| Formula | Symmetry | System | Method | Remark | Result |
|---|---|---|---|---|---|
| CaYO4(010) | Cm | 7.5 Å film | HSE | - | electron affinity 5.41 eV |
| Fe2Al3Si | Fd-3m | Ga_Si, 1 in 4 | HSE | - | density of states within about 0.4 eV of the Fermi energy 0.307 states/eV per atom |
| CsAuSe2S | C2/c | - | MS0 | doubtful: it includes the strain energy of another functional's geometry | ΔH_f -0.54 eV atom⁻¹ |
| FrPbF3 | R3c | Vac_F[0], 30-atom cell | GGA-PBEsol | - | theoretical max. energy gap near E_F 1.684 eV; theoretical highest occupied to lowest unoccupied eigenvalue gap 0.113 eV |
| Fe3Co3Ni | R3m | (11-20) surface, 3.7 Å film | GGA-PBEsol | - | magnetic moment per atom 2.06 μB per atom |
| CaLaSi2 | Cmcm | - | HSE | - | density of states within about 0.2 eV of the Fermi energy 0.404 states/eV per atom |
| Ga2I3 | P21/c | - | GGA-PBEsol | - | theoretical E_g 1.94 eV |
| ZrPdGe | Pnma | - | PET-OMat-S+D3(BJ) (machine-learned potential) | - | cell volume per atom 16.8 Å³ per atom |
| ZnMoO4 | C2/m | neutral Kr interstitial, 24-atom cell, from the pure elements | rev-vdW-DF2 | doubtful: it includes the strain energy of another functional's geometry | ΔE_f 2.36 eV |
| rock-salt CaO | Fm-3m | In substituting for Ca, 1 in 27 | HSE | - | ΔE_sub 4.91 eV |
| ZrFeNi2Pd2 | Imm2 | - | GGA-PBEsol | - | cell volume per atom 14.1 Å³ per atom |
| Nb7Rh6 | R-3m | (10-11) surface, 4.4 Å film | r²SCAN | - | surface energy per unit area 2.62 J/m^2 |
| β-MoGe2 | I4/mmm | Ag substituting for Ge, 1 in 18 | HSE12s | - | density of states within about 0.4 eV of the Fermi energy 0.315 states/eV per atom |
| NiTa2O6 | P42/mnm | (001) surface, 4.5 Å film | HSEsol | - | theoretical E_g 2.16 eV |
| thortveitite-type indium disilicate | - | Mo_In, 1 in 6 | HSE | - | theoretical max. energy gap near E_F 2.442 eV; theoretical highest occupied to lowest unoccupied eigenvalue gap 2.272 eV; total spin moment per cell 3 Bohr magnetons |
| Ca2Rh6B(111) | Fm-3m | 9.3 Å film | GGA-PBEsol | - | vacuum work function 3.98 eV |
| MgAuZn2(100) | I4/mmm | 10.1 Å film | r²SCAN | - | nearest-neighbor distance averaged over all atoms 2.724 Å; extent of the slab's atomic coordinates along the surface normal 8.443 Å; minimum atomic pair distance r_min 2.676 Å |
| SrGd2O4 | Fd-3m | Gd_Sr[0], 28-atom cell | GGA-PBEsol | - | average outward displacement of the defect's nearest neighbors -0.145 Å; displacement d_max of the most displaced host atom 0.146 Å |
| Hg2SeTe | Pmn21 | (100) surface, 9.0 Å film | GGA-PBEsol | - | IP 5.08 eV |
| TaCo2Al | Fm-3m | Ge_Co, 1 in 16 | GGA-PBEsol | - | cell parameter a 5.916 Å; average bond length at the dopant site (8 nearest neighbors) 2.632 Å; ΔV_atom/V_atom 1.429 % |
| ordered Ni3Si0.5Ge0.5 | Fm-3m | - | MACE-MPA-0 (machine-learned potential) | - | transverse wave speed c_T in a polycrystalline solid 3.245 km/s; elastic Debye temperature θ_D 484.0 K |
| LaSeO3F(001) | P21/m | 6.7 Å film | r2SCAN+D3(BJ)-ATM | - | theoretical lowest direct band-gap energy E_dir 4.942 eV |
| TiMoGe4 | F222 | (110) surface, 6.4 Å film | r²SCAN | - | vacuum work function 4.49 eV |
| R-niobium pentoxide | - | Si_O (next to 2 Nb), 1 in 30 | r²SCAN | - | total spin moment per cell 0.000 Bohr magnetons; max. atomic spin moment m_s 0.000 Bohr magnetons |